First-principles data

Within DFT (PBEsol), CdSnMgO3 (space group Pmm2) is found to have a computed direct gap Eg,dir of 0.886 eV.
HfTiAg (space group I4mm) (+0.5% biaxial strain in the (100) plane) was studied in DFT (PBEsol), where its lattice parameter c equals 11.64 Å, its theoretical density equals 10.11 g/cm3, its mean nearest-neighbour distance equals 2.853 Å, its shortest bond length from Ag to its first coordination sphere equals 2.831 Å, its longest Ag bond length in the first coordination shell equals 3.086 Å and its εzz (z normal to the (100) plane) equals -0.451 %.